compound, symmetry, system, lab value, theory, remark, result
HgTe2Zn, "P63mc, #186", "neutral Hg-on-Zn antisite defect (HgZn), 32 atoms per supercell, pure elements as reference", -, PET-OMAD-S (machine-learned potential), -, defect formation enthalpy ΔHf 0.50 eV
Cl4K2Pd, "P4/mmm, #123", "Ba atom occupying a K lattice site (BaK), +0.75% (001) epitaxial strain, dopant fraction 1/8", -, GGA-PBEsol, "doubtful: the moment doesn't fit the electron count, so bands are partly filled on this k-mesh", cell spin magnetic moment 0.510 Bohr magnetons; maximum atom-resolved spin moment 0.071 Bohr magnetons
MnSe2, Pa-3, -, "MnSe2 (pyrite, Pa-3): ordered moment = 5 μB (for Mn)", GGA-PBEsol, not the ground state, N(E) within ~0.4 eV of EF 0.735 states/eV per atom; spin polarization around the Fermi energy -86.81 %; maximum atom-resolved spin moment 1.113 Bohr magnetons
AlAs2Ga2P (010) surface, "Imm2, #44", 18.0 Å thick, -, PBEsol+D3(BJ), -, electron affinity 4.37 eV
Al (110) surface, -, 7.1 Å thick, -, r²SCAN, -, N(E) within ~0.2 eV of EF 0.374 states/eV per atom
4H-SeZn (10-10) surface, -, 3.5 Å thick, "SeZn (F-43m): surface energy = 0.6 J/m² ((110) face, fracture energy, fracture experiments)", r²SCAN, -, specific surface energy 0.33 J m-2
Ag2CuSn (010) surface, "P21/m, #11", 9.1 Å thick, -, GGA-PBEsol, "doubtful: the k-mesh, or the interpolation on it, may be too coarse", N(E) within ~0.2 eV of EF 0.276 states/eV per atom
Al3GaO6, "R3, #146", "Pb atom occupying an Al lattice site (PbAl) (site 2 of 3), 1 out of 12", -, RPBE+D3, doubtful: it includes the strain energy of another functional's geometry, substitution energy 7.73 eV
monoclinic HfO2 (010) surface, "P21/c, #14", 10.3 Å thick, -, r²SCAN, -, average nearest-neighbor distance ⟨dNN⟩ 2.019 angstrom; slab thickness d between the centres of the outermost atoms 9.306 angstrom; shortest nearest-neighbor distance 1.904 angstrom
1T-Te2Ti, "P-3m1, #164", "2D sheet, 1L nanosheet", -, MACE-MPA-0 (machine-learned potential), doubtful: it includes the strain energy of another functional's geometry, E_form -0.72 eV atom⁻¹
BeCd2Mg2Te5, "Cm, #8", "S atom occupying a Te lattice site (STe) (site 3 of 5), 1 out of 15", -, GGA-PBEsol, doubtful: it includes the strain energy of another functional's geometry, substitution energy -0.98 eV
O8Si3Ti, "P3m1, #156", -, -, HSEsol, -, calculated band gap Eg 5.99 eV
H4LaSc (11-20) surface, "R-3m, #166", 3.7 Å thick, -, GGA-PBE, -, slab thickness d between the centres of the outermost atoms 2.037 angstrom; shortest nearest-neighbor distance 2.026 angstrom
Ba2SrHf3O9, Cmmm, "F substituting for O (site 2 of 4), 5.56% F", -, r²SCAN, -, unit-cell parameter a 5.870 angstrom; b 17.58 angstrom; lattice parameter c 4.156 angstrom; ⟨d⟩ from the doped site to its 2 NNs 2.165 angstrom; ΔV_atom/V_atom 0.415 %
CHfNW, "P3m1, #156", -, -, r²SCAN, -, N(E) within ~0.4 eV of EF 0.372 states/eV per atom
chalcopyrite GaInP2 (110) surface, -, 8.0 Å thick, -, GGA-PBE, -, valence band maximum below the vacuum level 5.29 eV
rock salt NZr (001) surface, "Fm-3m, #225", 20.5 Å thick, -, PW91, -, N(E) within ~0.2 eV of EF 0.348 states/eV per atom
AlAs5Ga4 (100) surface, "Imm2, #44", 4.0 Å thick, -, r²SCAN, -, electron affinity 3.57 eV
BiSbSe3, "R3m, #160", "2D sheet, 3-layer", -, HSEsol, -, calculated band gap Eg 0.50 eV
S3SeSn2, "Imm2, #44", "P atom occupying a S lattice site (PS) (site 3 of 3), 1 out of 12", -, r2SCAN+rVV10, doubtful: it includes the strain energy of another functional's geometry, substitution energy 2.33 eV
HLi4N (001) surface, "I41/a, #88", 4.9 Å thick, -, PBE+D4, -, valence band maximum below the vacuum level 2.51 eV
Ga2AlN3, Immm, "(010) surface, 6.2 Å film", -, DFT-LDA, -, valence band maximum below the vacuum level 4.76 eV
Pb2SeTe (110) surface, "Pmc21, #26", 9.5 Å thick, -, GGA-PBEsol, doubtful, specific surface energy 0.21 J m-2
B8CrMn (100) surface, "C2/m, #12", 8.1 Å thick, -, MACE-MPA-0 (machine-learned potential), -, specific surface energy 3.55 J m-2